DFT results

- clean (110) surface of copper, recoil ejection of Cu from the surface, kick along the outward normal to the Cu atom, which has 11 Cu-Cu bonds to the surface and lies 1.14 Å below the highest atom, 0.72 nm² cell at 0 K: r2SCAN molecular dynamics (remark: not checked against measurements) estimated outward kinetic energy of the ejected Cu atom after a recoil of 5.978 eV 0.24 eV, estimated outward kinetic energy of the ejected Cu atom after a recoil of 7.243 eV 1.69 eV